{"formula": "VCo3Al2", "sg": "P4/mmm", "case": "uniaxially strained by +1.2% along [001]", "xc": "TASK", "density of states within about 0.2 eV of the Fermi energy [states/eV per atom]": 0.547, "degree of spin polarisation around E_F [%]": 79.84, "largest atomic spin magnetic moment [μ_B]": 1.041}
{"formula": "Ca2Mg3Pd2", "sg": "C2/m", "xc": "r²SCAN", "enthalpy of formation [eV/atom]": -0.52}
{"formula": "Sr2CdI6", "sg": "C2/m", "xc": "DSH", "calculated E_g^dir [eV]": 4.426}
{"formula": "Ta5NbSi2", "sg": "P-4m2", "xc": "PET-MAD-S 1.6 (machine-learned potential)", "enthalpy of formation [eV/atom]": -0.34}
{"formula": "Au3GaBi2", "sg": "I4/mmm", "xc": "GGA-PBEsol", "density of states within about 0.2 eV of the Fermi energy [states/eV per atom]": 0.423, "single-crystal elastic constant C11 [GPa]": 92.00, "single-crystal elastic constant C12 [GPa]": 87.02, "single-crystal elastic constant C13 [GPa]": 49.34, "single-crystal elastic constant C33 [GPa]": 178.3, "single-crystal elastic constant C44 [GPa]": -9.23}
{"formula": "Ti2Pd2InGa", "sg": "P-6m2", "xc": "GGA-PBEsol", "bulk resistivity at room temperature [μΩ-cm]": 49.9}
{"formula": "ordered HgSe0.2Te0.8", "sg": "R3m", "xc": "GGA-PBEsol", "lowest ω_opt(Γ) (< 0 if imaginary) [1/cm]": 15.86}
{"formula": "ordered Ba0.5Sr0.5F", "sg": "R-3m", "case": "same cell size and shape as BaCaF2", "xc": "GGA-PBEsol", "calculated band gap [eV]": 0.00}
{"formula": "BaAgSnSb", "sg": "Cmcm", "xc": "rMS-RPBEl", "calculated band gap [eV]": 0.00}
{"formula": "BaCaAg2As2", "sg": "P-3m1", "case": "(11-20) in-plane biaxial strain of +1%", "xc": "GGA-PBEsol", "elastic strain energy [meV atom⁻¹]": 1.387, "mean in-plane stress σ_∥ (positive = tensile) [GPa]": 0.993}
{"formula": "Tl2ZnGeS4", "sg": "I-42m", "xc": "LDA", "bulk modulus B [GPa]": 42}
{"formula": "Ni4Ag4Ge", "sg": "I4/mmm", "xc": "GGA-PBEsol", "density of states within about 0.2 eV of the Fermi energy [states/eV per atom]": 0.928, "degree of spin polarisation around E_F [%]": -10.15, "G_H [GPa]": 41.71, "E_VRH [GPa]": 114.6, "single-crystal elastic constant C11 [GPa]": 219.2, "single-crystal elastic constant C12 [GPa]": 90.24}
{"formula": "Ba4PtP", "sg": "P2/m", "case": "+0.5% biaxial strain in the (010) plane", "xc": "GGA-PBEsol", "calculated band gap [eV]": 0.00}
{"formula": "Cu2MgCl4", "sg": "P-42m", "xc": "GGA-PBEsol", "remark": "without LO-TO splitting", "ω_max(Γ) [1/cm]": 345}
{"formula": "strontium peroxide", "sg": "Cmcm", "case": "uniaxially strained by -1% along [100]", "xc": "GAM", "total (electronic + ionic) dielectric constant": 7.2}
{"formula": "ScCu2", "sg": "P6/mmm", "xc": "GGA-PBEsol", "(ρλ)_ab [10⁻¹⁶ Ω m²]": 7.375, "product of resistivity and electron mean free path along the c direction [10⁻¹⁶ Ω m²]": 12.31}